Formula  Case  Method  Remark  Result
Si(100)-(2×1), with one Cl on each dimer atom  C atom (in C4H8O; bonded to 2 H and 2 C; one of 2 alike) of reacted butanal (inserted into a surface Si-Si bond), coverage 0.85 per nm²  PBEsol ΔSCF on r2SCAN+rVV10 geometries  not checked against measurements; other products may be lower  core-level C 1s binding-energy shift (relative to C bonded to 2 H and 2 C in gaseous butanal, a mean over 2 such atoms) -1.31 eV
bare Co(0001) slab  C atom (in C5MoO5; bonded to O and Mo; one of 3 alike) of the adsorbed product of the step Mo(CO)6 → Mo(CO)5* + CO*, at a coverage of 1.19/nm²  PBEsol ΔSCF on r2SCAN+rVV10 geometries  not checked against measurements; the product may have lower forms  C 1s core-level shift (work function of the adsorbate-free surface added) with respect to C bound to O and Mo in gaseous molybdenum hexacarbonyl -2.47 eV